| Compound | Case | Theory | Remark | Result |
|---|---|---|---|---|
| molecularly adsorbed 1,3-cyclohexadiene on Ru (10-11) | 0.93 nm² cell, chd: 1,3-cyclohexadiene | RPBE//rev-vdW-DF2 | not checked against measurements; a forced packing, past saturation | mean energy of adsorption per adsorbed species at 4.3 nm⁻² (more negative = stronger binding, zero = unbound) 0.97 eV |
| molecularly adsorbed 1,3-cyclohexadiene on Rh (111) | 1.57 nm² cell, chd: 1,3-cyclohexadiene | rev-vdW-DF2 | not checked against measurements | mean energy of adsorption per adsorbed species at 0.6 nm⁻² (more negative = stronger binding, zero = unbound) -2.45 eV; mean energy of adsorption per adsorbed species at 1.3 nm⁻² (more negative = stronger binding, zero = unbound) -2.40 eV; mean energy of adsorption per adsorbed species at 1.9 nm⁻² (more negative = stronger binding, zero = unbound) -2.37 eV; mean energy of adsorption per adsorbed species at 2.5 nm⁻² (more negative = stronger binding, zero = unbound) -2.30 eV |
| NO-covered Si-terminated IrSi(011) (cell axes b < a < c) | supercell area of 1.57 nm² | RPBE//rev-vdW-DF2 | not checked against measurements; the program warned about an electronic state | mean energy of adsorption per adsorbed species at 10.2 nm⁻² (more negative = stronger binding, zero = unbound) -0.70 eV |
| Mo(111) slab with an AlF adsorbate layer | supercell area of 1.2 nm² | optB88-vdW//rev-vdW-DF2 | not checked against measurements | mean energy of adsorption per adsorbed species at 13.3 nm⁻² (more negative = stronger binding, zero = unbound) -2.77 eV |
| NO(ads) on RhAl(110), mixed Al–Rh termination | supercell area of 1.01 nm² | r²SCAN+rVV10//rev-vdW-DF2 | not checked against measurements | mean energy of adsorption per adsorbed species at 1.0 nm⁻² (more negative = stronger binding, zero = unbound) -1.60 eV; mean energy of adsorption per adsorbed species at 4.0 nm⁻² (more negative = stronger binding, zero = unbound) -1.61 eV; mean energy of adsorption per adsorbed species at 5.9 nm⁻² (more negative = stronger binding, zero = unbound) -1.58 eV; mean energy of adsorption per adsorbed species at 7.9 nm⁻² (more negative = stronger binding, zero = unbound) -1.60 eV; mean energy of adsorption per adsorbed species at 11.9 nm⁻² (more negative = stronger binding, zero = unbound) -1.39 eV; mean energy of adsorption per adsorbed species at 13.8 nm⁻² (more negative = stronger binding, zero = unbound) -1.22 eV |
| AlCl/RuAl(100) adlayer system with Al termination | supercell area of 1.07 nm² | rev-vdW-DF2 | not checked against measurements | mean energy of adsorption per adsorbed species at 9.3 nm⁻² (more negative = stronger binding, zero = unbound) -1.82 eV |
| adlayer of tmeda on Ni/Si-terminated NiSi(010) (axes b < a < c) | 1.73 nm² cell, tmeda: tetramethylethylenediamine | r²SCAN+rVV10//rev-vdW-DF2 | not checked against measurements | mean energy of adsorption per adsorbed species at 0.6 nm⁻² (more negative = stronger binding, zero = unbound) -2.34 eV; mean energy of adsorption per adsorbed species at 1.2 nm⁻² (more negative = stronger binding, zero = unbound) -2.00 eV; mean energy of adsorption per adsorbed species at 1.7 nm⁻² (more negative = stronger binding, zero = unbound) -1.66 eV; mean energy of adsorption per adsorbed species at 2.3 nm⁻² (more negative = stronger binding, zero = unbound) -1.31 eV |
| an adlayer of NO on Si-terminated hexagonal MoSi2(10-11) | 1.07 nm² cell | r²SCAN+rVV10//rev-vdW-DF2 | not checked against measurements; the surface itself rearranges; at best metastable in rev-vdW-DF2; may be too high, as it was run without spin | mean energy of adsorption per adsorbed species at 4.7 nm⁻² (more negative = stronger binding, zero = unbound) -2.40 eV; mean energy of adsorption per adsorbed species at 6.6 nm⁻² (more negative = stronger binding, zero = unbound) -2.15 eV |
| an adlayer of CH3 on Ir(111) | 1.03 nm² cell | RPBE//rev-vdW-DF2 | a forced packing, past saturation | mean energy of adsorption per adsorbed species at 11.6 nm⁻² (more negative = stronger binding, zero = unbound) -0.76 eV |
| CO-covered Al-terminated θ-CuAl$_{2}$(001) | supercell area of 1.46 nm² | r²SCAN+rVV10//rev-vdW-DF2 | not checked against measurements; may be too high, as it was run without spin | mean energy of adsorption per adsorbed species at 0.7 nm⁻² (more negative = stronger binding, zero = unbound) -0.80 eV |
| an adlayer of NH3 on Ru/Si-terminated CsCl-type RuSi(110) | 0.97 nm² cell | r²SCAN+rVV10//rev-vdW-DF2 | not checked against measurements | mean energy of adsorption per adsorbed species at 8.2 nm⁻² (more negative = stronger binding, zero = unbound) -0.51 eV |
| AlCl/Al$_{3}$Ta(110) adlayer system with Al termination | supercell area of 1.4 nm² | optB88-vdW//rev-vdW-DF2 | not checked against measurements | mean energy of adsorption per adsorbed species at 4.3 nm⁻² (more negative = stronger binding, zero = unbound) -1.86 eV; mean energy of adsorption per adsorbed species at 5.7 nm⁻² (more negative = stronger binding, zero = unbound) -1.87 eV; mean energy of adsorption per adsorbed species at 8.6 nm⁻² (more negative = stronger binding, zero = unbound) -1.84 eV; mean energy of adsorption per adsorbed species at 10.0 nm⁻² (more negative = stronger binding, zero = unbound) -1.72 eV; mean energy of adsorption per adsorbed species at 12.9 nm⁻² (more negative = stronger binding, zero = unbound) -1.31 eV |
| layer of NO adsorbed on the silicon-terminated (021) face of C49-TiSi$_{2}$ (indexed with a < c < b) | supercell area of 1.36 nm² | RPBE//rev-vdW-DF2 | not checked against measurements; the surface itself rearranges; at best metastable in rev-vdW-DF2 | mean energy of adsorption per adsorbed species at 0.7 nm⁻² (more negative = stronger binding, zero = unbound) -1.73 eV; mean energy of adsorption per adsorbed species at 7.4 nm⁻² (more negative = stronger binding, zero = unbound) -1.61 eV; mean energy of adsorption per adsorbed species at 8.8 nm⁻² (more negative = stronger binding, zero = unbound) -1.46 eV |
| adlayer of CH$_{3}$ on silicon-terminated RhSi (011) of MnP prototype (lattice constants b < a < c) | supercell area of 1.58 nm² | r²SCAN+rVV10//rev-vdW-DF2 | not checked against measurements | mean energy of adsorption per adsorbed species at 8.8 nm⁻² (more negative = stronger binding, zero = unbound) -2.04 eV; mean energy of adsorption per adsorbed species at 10.1 nm⁻² (more negative = stronger binding, zero = unbound) -1.94 eV |
| an adlayer of CH3 on Al/Ni-terminated NiAl(110) | 0.94 nm² cell | r²SCAN+rVV10//rev-vdW-DF2 | not checked against measurements | mean energy of adsorption per adsorbed species at 1.1 nm⁻² (more negative = stronger binding, zero = unbound) -1.69 eV; mean energy of adsorption per adsorbed species at 7.5 nm⁻² (more negative = stronger binding, zero = unbound) -1.68 eV; mean energy of adsorption per adsorbed species at 8.5 nm⁻² (more negative = stronger binding, zero = unbound) -1.70 eV; mean energy of adsorption per adsorbed species at 9.6 nm⁻² (more negative = stronger binding, zero = unbound) -1.59 eV; mean energy of adsorption per adsorbed species at 10.7 nm⁻² (more negative = stronger binding, zero = unbound) -1.45 eV |
| Ni(111) slab with a N(CH$_{3}$)$_{3}$ adsorbate layer | supercell area of 0.85 nm² | RPBE//rev-vdW-DF2 | not checked against measurements | mean energy of adsorption per adsorbed species at 1.2 nm⁻² (more negative = stronger binding, zero = unbound) 0.00 eV; mean energy of adsorption per adsorbed species at 2.4 nm⁻² (more negative = stronger binding, zero = unbound) 0.31 eV |
| an adlayer of NO on Co/Si-terminated CoSi2(110) | 1.21 nm² cell | r²SCAN+rVV10//rev-vdW-DF2 | not checked against measurements; a forced packing, past saturation; may be too high, as it was run without spin | mean energy of adsorption per adsorbed species at 12.4 nm⁻² (more negative = stronger binding, zero = unbound) -1.69 eV |
| adlayer of vtms on Cu(111) | 0.9 nm² cell, vtms: vinyltrimethylsilane, SiC5H12 | r²SCAN+rVV10//rev-vdW-DF2 | not checked against measurements; at best metastable in rev-vdW-DF2 | mean energy of adsorption per adsorbed species at 3.3 nm⁻² (more negative = stronger binding, zero = unbound) -0.63 eV |